First-principles data

Task: estimate the DFT-PBEsol result for Ni8GeSi7 (No. 6) (biaxially strained by +3% in the (100) plane).
Answer: cell volume per atom 12.3 Å^3/atom

Task: estimate the DFT (LDA) result for ZrTiS4 (P-3m1) (+1.2% biaxial strain in the (0001) plane).
Answer: cell volume per atom 19.5 Å^3/atom

Task: estimate the DFT-PBEsol result for Li6CdIn5 (P3m1).
Answer: cell length a 4.736 Å, c lattice constant 11.69 Å, mass per unit volume 5.328 g cm⁻³ and average nearest-neighbor distance 2.857 Å

Q: What does SCAN give for ScZnTlC2 (P-4m2) (remark: doubtful)?
A: The DOS within ~0.2 eV of E_F is 0.200 states/eV per atom.

Q: What does DFT (LDA) give for In2Al4NSb5 (P3m1)?
A: The cell volume per atom is 27.1 Å^3/atom.

Q: What does r2SCAN+D3(BJ) give for Mo4Se3S5 (No. 8) (biaxially strained by -1.2% in the (100) plane)?
A: The cell volume per atom is 18.5 Å^3/atom.

Task: estimate the MACE-MPA-0+D3(BJ) (machine-learned potential) result for KBH8O7 (No. 2).
Answer: cell volume per atom 9.7 Å^3/atom

Q: What does DFT-r2SCAN give for RbTeSeO6 (No. 74)?
A: The theoretical E_gap is 0.00 eV.